SrCrO4 [I41/amd] | LAK (remark: doubtful) | hole mass (harmonic mean over directions): 4.899 m_e
chalcopyrite CuAlS2 | revPBE+D3(BJ) | hole mass (harmonic mean over directions): 0.741 m_e [experimental value: hole mass = 1.1 m_e (single crystal, heavy holes, topmost valence band V1, from exciton translation mass 1.0-1.3, exciton reflectivity analysis)]
NaLiSb2F12 [R-3m] | DFT-PBE (remark: doubtful) | hole mass (harmonic mean over directions): 4.505 m_e
LaBiFe2O6 [R3], -3% biaxial strain in the (11-20) plane | DFT-PBE (remark: doubtful) | hole mass (harmonic mean over directions): 1.918 m_e | energy relative to the unstrained cell: 13.93 meV/atom
Sc3AlN4 [Pm], +2% uniaxial strain along [100] | DFT-PBE | hole mass (harmonic mean over directions): 0.454 m_e | energy relative to the unstrained cell: 1.776 meV/atom | uniaxial stress, positive in tension: 2.135 GPa
Li2SnMoO6 [R3] | DFT-PBE (remark: doubtful) | hole mass (harmonic mean over directions): 6.031 m_e
ScBN2 [R3m] | RPBE (remark: doubtful) | hole mass (harmonic mean over directions): 2.983 m_e
Pb2HfTiO6 [P4mm] | DFT-PBEsol | hole mass (harmonic mean over directions): 0.504 m_e